Calculated properties

According to r2SCAN, MgInAlS$_{4}$ in No. 82 has a maximum Pockels coefficient r$_{max}$ of 2.77 pm/V, a maximum electro-optic figure of merit n³r of 26.3 pm/V and a highest n³r normalized by the relative permittivity in the field direction of 3.54 pm/V.